DFT results

TPSS predicts that PdW3Ge2Si3 (Fmm2, No. 42) (remark: doubtful: it includes the strain energy of another functional's geometry) has an E_f of -0.03 eV atom⁻¹.
PBE predicts that NbTi2N3(0 0 1) surface (I4/mmm, No. 139) (19.2 Å film) has a DOS near EF (about ±0.2 eV) of 0.438 states/eV per atom.
PBE gives SiSn(1 0 0) surface (Pmma, No. 51) (16.6 Å film, hydrogen-capped) an ionization potential (IP) of 4.39 eV.
PBE gives neutral V_Al in AlInO3 (R3c, No. 161) (40-atom cell, from the pure elements) an E_form of 11.70 eV.